First-principles data

Compound	Symmetry	Case	Theory	Remark	⁹¹Zr anisotropic hyperfine coupling constant b (A∥ = a + 2b) [MHz]
monoclinic zirconia	P2₁/c, monoclinic	As substitutional on O (As_{O}), charge 0, spin 1/2, on the O site with 3 Zr at a mean 2.09 Å, about C1 symmetry, nucleus: Zr with 6 O at 2.07 to 2.29 Å and 1 As at 2.53 Å, 2.53 Å from the atom with the most spin	DD-PBE0 on HSE06 geometries	this charge is never the stable one; the isotropic part lacks core polarization	-8.64